Calculated properties

| compound | space group | method | remark | formation energy per atom [eV atom⁻¹] |
|---|---|---|---|---|
| Zr3TiS8 | Pmm2 | SCAN | doubtful: it includes the strain energy of another functional's geometry | -1.4 |
| TiWZrC2 | R3m | DFT-PBEsol | - | -0.6 |
| TaV5C4Si2 | P-3m1 | DFT-PBE | doubtful: it includes the strain energy of another functional's geometry | -0.5 |
| Zr2AlC MAX phase | - | DFT-r2SCAN | - | -0.8 |